Compound, Space group, Case, Theory, Result, experimental value
YZrAsS5, P1, no spin, r2SCAN+rVV10, mass density 4.13 g/cc; cohesive energy Ec 5.01 eV per atom, -
Be3N2, "P63/mmc, #194", -, r2SCAN+rVV10, mass density 2.71 g/cc; cohesive energy Ec 5.48 eV per atom, "density 2.71 g/cm³ (β, hexagonal, theoretical density)"
VTiTe2, "P63/mmc, #194", -, r2SCAN+rVV10, mass density 6.54 g/cc; E_compound − E_competing phases 97 meV/atom; cohesive energy Ec 4.35 eV per atom; density of states at the Fermi level 0.08 per eV per atom, -
AuCo3O6, "P2/m, #10", -, r2SCAN+U, mass density 5.97 g/cc; E_compound − E_competing phases 134 meV/atom, -